Computed values

Formula & Case & Functional & Remark & Mean absolute ⁷¹Ga quadrupolar coupling constant C_Q over all sites [MHz] & Average magnitude of C_Q(⁷¹Ga) for the 36 Ga atoms bonded to 4 O [MHz] & Average magnitude of C_Q(⁷¹Ga) for the 11 Ga atoms bonded to 5 O [MHz] \\
\hline
amorphous In-Ga-Zn-O (In:Ga:Zn = 1:4:1) & 48 Ga atoms, pristine, quenched model 6 & r2SCAN with semicore states & such values missed their lab check; a learned potential made the glass & 17.5 & 17.8 & 16.2 \\